Computed values

Task: estimate the TM result for BaCaAuGa (R3m) (on the lattice of BaCaIrGa) (remark: doubtful).
Answer: ⟨vF⟩ 3.050 10⁵ m/s

Task: estimate the r2SCAN result for Nb2CN (P3m1) (remark: doubtful).
Answer: ⟨vF⟩ 3.428 10⁵ m/s

Q: What does optPBE-vdW give for hcp Cd (P63/mmc) (remark: doubtful)?
A: The ⟨vF⟩ is 11.22 10⁵ m/s.

Q: What does HSE06 give for SrPd (R-3m) (remark: doubtful)?
A: The ⟨vF⟩ is 3.458 10⁵ m/s.

Q: What does PBEsol give for Zn2Al (P-3m1) (remark: doubtful)?
A: The ⟨vF⟩ is 12.29 10⁵ m/s, the ⟨ρλ⟩ (orientational average) is 8.296 10⁻¹⁶ Ω m² and the c-axis resistivity–mean free path product is 10.25 10⁻¹⁶ Ω m².

Q: What does SCAN give for Ca2Pd (I4/mmm)?
A: The ⟨vF⟩ is 5.101 10⁵ m/s.

Q: What does SOGGA give for ZrGa2 (P6/mmm) (under +1.5% shear between [0001] and [11-20]) (remark: doubtful)?
A: The ⟨vF⟩ is 4.957 10⁵ m/s.

Q: What does PBEsol+D3(BJ) give for In2SnPb (I-4m2) (remark: doubtful)?
A: The ⟨vF⟩ is 9.663 10⁵ m/s.

Task: estimate the PBEsol result for Ta2WRu (Fm-3m).
Answer: ⟨vF⟩ 4.232 10⁵ m/s, shear modulus (VRH average) 128.4 GPa, Young's modulus (Voigt–Reuss–Hill average) 333.1 GPa, elastic stiffness coefficient c11 492.4 GPa, elastic stiffness coefficient c12 164.4 GPa and elastic stiffness coefficient c44 108.9 GPa

Q: What does r2SCAN+D3(BJ) give for ordered BaGa0.5Al0.5 (R3m) (remark: doubtful)?
A: The ⟨vF⟩ is 2.573 10⁵ m/s.

Task: estimate the WC result for Ti2InSi (P4/mmm) (remark: doubtful).
Answer: ⟨vF⟩ 3.356 10⁵ m/s

Q: What does PBEsol give for Hf2VAu (P4/mmm)?
A: The ⟨vF⟩ is 3.230 10⁵ m/s, the shear modulus (VRH average) is 35.50 GPa, the Young's modulus (Voigt–Reuss–Hill average) is 98.67 GPa, the elastic stiffness coefficient c11 is 175.2 GPa, the elastic stiffness coefficient c12 is 146.4 GPa and the elastic stiffness coefficient c13 is 137.2 GPa.

Task: estimate the MGGAC result for HfNbC2 (R-3m) ((11-20) biaxial strain, ε = +2%).
Answer: ⟨vF⟩ 6.577 10⁵ m/s

Task: estimate the PBEsol result for InBSb2 (Pmm2) (remark: doubtful).
Answer: ⟨vF⟩ 9.024 10⁵ m/s

Q: What does TPSS give for AuSn2In (P4/mmm) (remark: doubtful)?
A: The ⟨vF⟩ is 11.44 10⁵ m/s.

Task: estimate the PBEsol+SOC result for α-VIr (Cmmm) (-1.5% uniaxial strain along [100]).
Answer: ⟨vF⟩ 2.582 10⁵ m/s

Q: What does r2SCAN+rVV10 give for MnIr2Ga (P4/mmm) (remark: doubtful)?
A: The ⟨vF⟩ is 2.948 10⁵ m/s.

Q: What does rMS-RPBEl give for TaRhNi2 (I4/mmm)?
A: The ⟨vF⟩ is 2.104 10⁵ m/s.

Q: What does r2SCAN give for Ag2AlSn (P4/mmm) (remark: doubtful)?
A: The ⟨vF⟩ is 11.44 10⁵ m/s.

Q: What does LDA give for WNi (Cmcm) (remark: doubtful)?
A: The ⟨vF⟩ is 3.800 10⁵ m/s.

Q: What does HSE06 give for MgScY (I4mm)?
A: The ⟨vF⟩ is 2.801 10⁵ m/s.

Q: What does r2SCAN+rVV10 give for Ru2RhPt (P2/m)?
A: The ⟨vF⟩ is 4.678 10⁵ m/s, the intraband plasma frequency ωp (isotropic average) is 8.399 eV and the ⟨ρλ⟩ (orientational average) is 4.203 10⁻¹⁶ Ω m².

Q: What does TASK give for VNb2 (P-3m1) (remark: doubtful)?
A: The ⟨vF⟩ is 3.199 10⁵ m/s.

Task: estimate the rVV10 result for ScIn2Al (P4/mmm) (remark: doubtful).
Answer: ⟨vF⟩ 5.550 10⁵ m/s

Task: estimate the optPBE-vdW result for ordered W0.5Mo0.5Al (Pmmm) (remark: doubtful).
Answer: ⟨vF⟩ 5.666 10⁵ m/s

Task: estimate the LDA result for YGaAl2 (P4/mmm) (remark: doubtful).
Answer: ⟨vF⟩ 6.873 10⁵ m/s

Task: estimate the MN15-L result for BaAlZn2 (Fm-3m).
Answer: ⟨vF⟩ 8.541 10⁵ m/s

Task: estimate the WC result for LaYSn2 (P4/mmm) (remark: doubtful).
Answer: ⟨vF⟩ 2.955 10⁵ m/s

Task: estimate the r2SCAN+SOC result for RuAgZn2 (P4/mmm) (on the lattice of RuCuZn2) (remark: doubtful).
Answer: ⟨vF⟩ 5.664 10⁵ m/s

Task: estimate the LDA result for ordered W0.5Mo0.5Rh (Cmmm) (remark: doubtful).
Answer: ⟨vF⟩ 6.347 10⁵ m/s

Q: What does HSE06 give for Ir3Li (P4/mmm)?
A: The ⟨vF⟩ is 5.543 10⁵ m/s.

Task: estimate the optB88-vdW result for NbZn (P21/m) (remark: doubtful).
Answer: ⟨vF⟩ 3.203 10⁵ m/s